Calculated properties

r²SCAN on r²SCAN+rVV10 geometries run on vacuum-separated ZrO2 (001) slab containing 6 cation layers and constructed from the monoclinic structure (space group P21/c), with 2 × (O replaced by NH) on each face per 27 Å² cell (remark: not checked against measurements; sensitive to the arrangement of H) finished: magnitude of the difference between its faces' vacuum levels = 0.00 eV
LAK on r²SCAN geometries run on reduced-density amorphous InGaZnO4 (ρ = 5.53 g cm⁻³), O atom (bonded to 2 In and 1 Ga at 1.87 to 2.17 Å), defect-free, quenched sample 4 (remark: such values missed their lab check; a learned potential made the glass) finished: quadrupole coupling C_Q of ¹⁷O = 2.93 MHz
r²SCAN with semicore states run on amorphous indium gallium oxide with an atomic In:Ga ratio of 1:5, O atom (bonded to 3 Ga at 1.84 to 1.93 Å), defect-free, quenched sample 2 (remark: such values missed their lab check; a learned potential made the glass) finished: quadrupole coupling C_Q of ¹⁷O = 6.05 MHz
r²SCAN with HSE06 band edges run on Si2CN4 (space group Aea2), H on N's site, on the 8b site with 1 C neighbours at a mean 1.21 Å (remark: the host's gap may be too narrow) finished: transition level above valence band (+2/0) = 1.11 eV, transition level below conduction band (+2/0) = 4.66 eV
r²SCAN+rVV10 run on wurtzite-type GaN with strontium substituted on 8.33% and silicon on 8.33% of the cation sites, stress-free, one quasi-random Ga40Sr4Si4N48 cell (remark: not checked against measurements) finished: longitudinal sound speed along c at open circuit = 7.56 km/s
r²SCAN-D4//PBE0-D3(BJ) run on gas-phase reaction GeMe3(SiMe3) → GeMe3 + SiMe3 finished: bond dissociation enthalpy at 298 K = 291.6 kJ/mol
ωB97M-V//ωB97X-D3(BJ) run on the gas-phase ion-pair formation e⁻ + C2F5 → CF3⁺ + CF2⁻ + e⁻, parent molecule: pentafluoroethyl radical (remark: not checked against measurements) finished: thermochemical threshold energy at 0 K = 11.14 eV
r²SCAN+rVV10 run on La/Nb co-doped tetragonal HfO2 (P42/nmc) with 6.25% La and 6.25% Nb on the cation sites, stress-free, one quasi-random Hf28La2Nb2O64 cell (remark: the tetragonal cell is distorted, and is tetragonal only on average) finished: effective coordination number of O = 3.2, mean bond length of O = 2.130 Å
HSE06-D3//r²SCAN+rVV10 run on SiMe3F adsorbed on Si(100)-(2×1), with one OH and one H on each dimer, and every OH on the same side of the row, coverage 0.85 per nm², intact (remark: not checked against measurements) finished: adsorption energy (negative if bound) = -0.49 eV
harmonic transition-state theory on optB88-vdW//rev-vdW-DF2 run on elementary step CCHCHCHC(C)CHC* → CCHC(C)CHCHCC* + H* on CO-covered Ru(0001) with 3.9 preadsorbed CO per nm², 1.02 nm² cell (remark: the same calculation in rev-vdW-DF2 missed its lab check on clean surfaces' barriers; the barrier may be too high, as the path starts above the reactants' lowest state) finished: log10 of the forward rate constant in s⁻¹ (200 °C) = -2.5, log10 of the forward rate constant in s⁻¹ (300 °C) = 0.3, log10 of the forward rate constant in s⁻¹ (400 °C) = 2.3, log10 of the backward rate constant in s⁻¹ (300 °C, per site at unit coverages) = 4.1
transition-state theory with Eckart tunneling on PBE0-D3(BJ)//ωB97X-D3(BJ) run on the gas-phase reaction MoO2Br2 + SiH3NHSiH3 → MoO2(N(SiH3)2)Br + HBr, second reactant: a molecular model of an imide bridge; surface modeled: silicon nitride (remark: not checked against measurements) finished: log10 of the rate constant in cm³ molecule⁻¹ s⁻¹ (100 °C, high-pressure limit) = -23.7, log10 of the rate constant in cm³ molecule⁻¹ s⁻¹ (200 °C, high-pressure limit) = -22.0, log10 of the rate constant in cm³ molecule⁻¹ s⁻¹ (300 °C, high-pressure limit) = -20.8, log10 of the rate constant in cm³ molecule⁻¹ s⁻¹ (400 °C, high-pressure limit) = -20.0
r²SCAN on HSE06 geometries run on corundum (Al2O3), interstitial Fe (Fe_i), charge +1, spin 3/2, about Ci symmetry, nucleus: Al with 6 O at 1.84 to 2.03 Å and 1 Fe at 2.19 Å, 2.19 Å from the atom with the most spin, mean of 2 alike finished: quadrupole coupling eQVzz/h of ²⁷Al = -6.85 MHz, net spin on the atom (in its Voronoi cell) = -0.019 electrons
transition-state theory on ωB97M-V//r²SCAN+rVV10 run on H-passivated 4H-SiC(0001) surface with bilayer steps, reaction SiCl2(g) + H* → SiHCl2* (insertion in a surface bond) at a surface C atom at a step's edge, 2.62 nm² cell (remark: not checked against measurements) finished: log10 of the rate of crossing the barrier in s⁻¹ (from the gas at 1 Torr, per free site, 1100 °C) = -5.7, log10 of the rate of crossing the barrier in s⁻¹ (from the gas at 1 Torr, per free site, 1350 °C) = -4.4, log10 of the rate of crossing the barrier in s⁻¹ (from the gas at 1 Torr, per free site, 1600 °C) = -3.4, log10 of the rate constant of crossing the barrier in s⁻¹ (from the adsorbed state, 1100 °C) = 3.1, log10 of the rate constant of crossing the barrier in s⁻¹ (from the adsorbed state, 1350 °C) = 4.5
ωB97M(2) with measured sublimation enthalpies and rev-vdW-DF2's formation energy of the solid run on reaction 3 Mo(PF3)6(g) + SiH3N(CH3)2(g) → Mo3Si(s) + 18 PF3(g) + CH3NCH2(g) + 2 H2(g) (remark: the same calculation in ωB97M-V missed its lab check) finished: reaction enthalpy at 298 K = 9.02 eV
ωB97M-V//ωB97X-D3(BJ) run on gaseous As(OMe)⁺, cation of: methoxoarsenic finished: ground-state spin multiplicity = 2
B2GP-PLYP-D3(BJ)//ωB97X-D3(BJ) run on ionizing electron–molecule collision e + W(NO) → NO + W⁺ + 2e in the gas phase (remark: not checked against measurements; a ground state's spin is unsure) finished: thermochemical threshold energy at 0 K = 10.43 eV